Simulation summary

crystal & symmetry & case & method & remark & result \\
\hline
wurtzite CdS (P63mc) with an Br-for-S substitution level of 2.78%, 5.5×10²⁰ per cm³ & - & periodic impurity array (q = 0), undoped r2SCAN+rVV10 latt. params., w/o SOC & DFT-r2SCAN & the same calculation in HSE06 missed its lab check & optical effective mass for E ∥ c (pure host, rigid bands, equal electron count) 0.354 m0; conductivity effective mass perpendicular to c (pristine host, rigid-band model, same electron density) 0.387 m0 \\
low quartz (SiO2) & - & oxygen vacancy defect adjacent to a fluorine-on-oxygen substitution, total spin moment of 1 μB in the +2 charge state and 0 μB in the +1 charge state, with a metastable structure in the +2 charge state & DFT-HSE06 & one charge is never the lowest (negative U); the pair isn't bound at some charges; such values missed their lab check & effective mode energy in charge state +2, one-dimensional +2/+1 configuration coordinate 25 meV; reorganization energy in charge state +1, from the optimized geometry of charge state +2 2.77 eV; Huang–Rhys factor on the q = +1 potential energy surface, starting from the q = +2 structure 56; effective mode energy in charge state +1, one-dimensional +2/+1 configuration coordinate 46 meV; FWHM at 0 K of the luminescence from electron capture by a centre of charge +2 0.80 eV \\
ZrHfO4 & Pc, monoclinic & yttrium-on-hafnium substitution adjacent to a magnesium-on-hafnium substitution, chemically ordered alloy, most stable configuration at every charge state & DD-r2SCAN & not checked against measurements & Ω_rel for q = -1 with EF at the valence-band maximum 7.3 Å3; relaxation volume ΔV_rel of the -1 charge state, Fermi energy at the conduction band edge 5.2 Å3; dΔE_f/dε for (001) in-plane biaxial strain (positive in tension), q = -1, εF = 0 at the VBM -49 meV/%; formation energy change per unit tensile strain under [100] uniaxial stress, q = -1, EF at the valence band maximum 74 meV/% \\
polar Pca2_1 Hf0.5Zr0.5O2(001) slab between the (110) faces of two molybdenum electrodes shorted together & - & 8 cation planes thick, ordered alloy, bcc Mo strained to fit the film, abrupt single-domain model, polarization counted from cubic fluorite, with Hf in place of all the outermost cations at its top interface & RPBE on r2SCAN+rVV10 geometries & not checked against measurements; such voltages were far off in lab checks, mostly with the wrong sign & built-in bias Vbi (TE minus BE electron barrier, D = 0) -0.07 V \\